Calculated properties

formula	space group	method	result
HfV3Se8	No. 1	DFT (PBEsol)	mass density 6.665 g/cc; ⟨d_NN⟩ 2.494 Å; a-axis lattice constant 6.089 Å; lattice parameter b 6.214 Å; c-axis length 6.425 Å; mean distance d_avg of the 7 nearest atoms from the V site 2.560 Å
β-Pd3Mg	No. 221	DFT (PBE)	mass density 9.133 g/cc; ⟨d_NN⟩ 2.806 Å; a-axis lattice constant 3.968 Å; mean distance d_avg of the 12 nearest atoms from the Mg site 2.806 Å
TaNbO5	No. 47	DFT (PBEsol)	mass density 6.132 g/cc; a-axis lattice constant 3.827 Å; lattice parameter b 3.851 Å; c-axis length 13.00 Å
LaHf2TaO8	No. 82	DFT (r2SCAN)	mass density 9.076 g/cc; ⟨d_NN⟩ 2.006 Å; a-axis lattice constant 5.254 Å; c-axis length 10.67 Å; mean distance d_avg of the 8 nearest atoms from the La site 2.436 Å